Simulation summary

r2SCAN+rVV10 gives the etch step (*O)2(*S)SiF + HF(g) → (*O)2SiF2 + *SH (HF breaking the Si-S back bond; S in place of one of the site's O neighbours) on hydroxylated α-cristobalite SiO$_2$(101) (4.9 OH/nm², single silanols) (supercell cross-section 1.63 nm²) a pre-reaction highest occupied energy level of the slab with respect to vacuum of -7.26 eV, a lowest unoccupied level of the slab relative to the vacuum level before reaction of -1.59 eV and an outward dipole moment of the cell at the TS relative to the unreacted surface of 0.02 e Å.
r2SCAN+rVV10 gives HCl/Si(100) at a coverage of 5.1 HCl per nm², starting from the clean p(2×2) buckled-dimer surface (1.18 nm^2 surface supercell) (remark: a rebuilt layer, which a real surface needn't reach; this method missed its lab check on level shifts) a valence band edge of the slab, referenced to the vacuum level of -6.04 eV and a vacuum-aligned CBM energy of the slab of -4.63 eV.